{"formula": "unsupported (010) nanosheet comprising 8 cationic layers of orthorhombic Pca21-HfO₂", "case": "polar axis: c, surface substitution: one O by 2 F, substitutions per face: 2, cell area: 26 Å²", "xc": "one-shot HSE06 on r2SCAN+rVV10 orbitals and geometries", "remark": "not checked against measurements", "surface energy (mean of both faces, relative to the crystal and free HF and H2O at 0 K) [J/m²]": -1.02, "energy relative to the bulk monoclinic (P21/c) phase and free HF and H2O at 0 K [meV per cation]": -138.6, "energy of the crystal that it was cut from relative to the bulk monoclinic (P21/c) phase [meV per cation]": 71.9, "energy change from the bare film (per O replaced by 2 F, taking up HF and giving off H2O, negative if favorable) [eV]": -2.430, "change in ionisation energy from the bare film (from the bulk band edge, mean of both faces) [eV]": -0.08}